H2 adsorbed on a full inhibitor layer of octylphosphonic acid (bound by OctPO3H2 + OH* → PC8H18O3* + H2O; 0.7 per nm²) on methylated amorphous SiO2 (a model of SiOCH), with 2.8 Si-CH3 and 1.4 OH per nm² (1.45 nm² cell) was studied in optB88-vdW//r2SCAN+rVV10 (remark: r2SCAN+rVV10 missed its lab check on layers' densities and losses; one patch of a glass that a learned potential made; the slab may have a lower form), where its molecular adsorption energy (negative if bound) equals -0.21 eV.